First-principles data

crystal, system, theory, result
the gas-phase reaction MoCp2 + SiH3OH → MoH(OSiH3)Cp2, "second reactant: a molecular model of a lone silanol, in its smallest model; surface modeled: silica", ωB97X-D3(BJ), hydrogen–oxygen distance across the broken bond in the product 2.45 angstrom; Mayer's bond order for the ruptured hydrogen-oxygen bond in the reaction product 0.00; product Mo-H bond length (bond formed by the reaction) 1.66 angstrom; Mayer's bond order for the new molybdenum-hydrogen bond in the reaction product 0.82; product Mo-O bond length (bond formed by the reaction) 2.07 angstrom; Mayer's bond order for the new molybdenum-oxygen bond in the reaction product 0.66
reactant complex of the gas-phase reaction Ru(C2H5)Cp(CO) + Si(OOH)(OSiH3)3 → RuH(OOSi(OSiH3)3)(C2H5)Cp(CO), singlet; second reactant: a molecular model of a hydroperoxide; surface modeled: silica, ωB97X-D3(BJ), interatomic distance R(H-O) for the bond cleaved during the reaction 0.99 angstrom; MBO(H–O) for the bond broken during the reaction 0.87; r_Ru–H (bond formed during the reaction) 2.50 angstrom; Ru-H Mayer bond order (bond formed by the reaction) 0.04; r_Ru–O (bond formed during the reaction) 3.44 angstrom; Ru-O Mayer bond order (bond formed by the reaction) 0.00